Simulation summary

With PBEsol, we obtain for Zn3HgCd2S6 (space group P3m1, trigonal) a hole effective mass (harmonic mean over directions) of 0.405 mₑ. Calculations on Ni5Ru3Ge2Si2 (space group P3m1, trigonal) (+0.8% biaxial strain in the (0001) plane) with MACE-MPA-0 (machine-learned potential) yield a V/N of 12.3 Å³ per atom. With PBEsol, we obtain for In2B2PAs3 (space group Pmm2) a ρ of 5.424 g/cm3, a ⟨dNN⟩ of 2.226 angstrom, a cell parameter a of 3.662 angstrom, a cell length b of 7.432 angstrom, a unit-cell parameter c of 5.702 angstrom and an average nearest-neighbor distance at the 4-coordinate B site of 2.144 angstrom. Calculations on SnPbCs2Br6 (space group P4/mmm, tetragonal) (+3.6% uniaxial strain along [100], other dimensions held) with PBE0 yield a computed min. direct gap of 2.469 eV.